Calculated properties

r2SCAN on HSE06 geometries run on alpha-quartz SiO2 (P3221), Sc on Si's site, charge +1, spin 1, about C1 symmetry, nucleus: O with 2 Si at 1.62 Å, 5.2 Å from the atom with the most spin (remark: a lower, rearranged state exists) finished: quadrupole coupling eQVzz/h of ¹⁷O = -4.53 MHz, net spin on the atom (in its Voronoi cell) = 0.116 electrons
hybrid DFT (HSE06) run on monoclinic HfO2 (P21/c), C on O's site next to F on O's site, charge +2, spin 1/2, on the O site with 3 Hf at a mean 2.08 Å and the O site with 3 Hf at a mean 2.08 Å, about C1 symmetry, nucleus: O with 3 Hf at 2.05 to 2.13 Å, 2.77 Å from the atom with the most spin (remark: the sign means little, as η is near 1) finished: quadrupole coupling eQVzz/h of ¹⁷O = 0.75 MHz, field-gradient asymmetry η = 0.99